Simulation summary

According to DFT (r2SCAN), Ca<sub>5</sub>Rh<sub>2</sub>Au (space group I4/mcm) has a free-carrier plasma energy without interband screening of 2.32 eV, a lowest of the three principal unscreened plasma energies of 2.25 eV, a first (lowest) plasmon energy of 9.06 eV, a localised surface plasmon Q factor (−ε<sub>1</sub>/ε<sub>2</sub>) for 633 nm light of 0.23, an α<sub>s</sub> (opaque sample) of 43 % and a visible light transmittance of a 10 nm film of 33 %.
According to DFT (r2SCAN), LaPd4Zn6 (space group P-6m2) has a free-carrier plasma energy without interband screening of 4.56 eV, a lowest of the three principal unscreened plasma energies of 3.64 eV, a first (lowest) plasmon energy of 11.61 eV, a localised surface plasmon Q factor (−ε<sub>1</sub>/ε<sub>2</sub>) for 633 nm light of 1.8, an α<sub>s</sub> (opaque sample) of 24 % and a visible light transmittance of a 10 nm film of 39 %.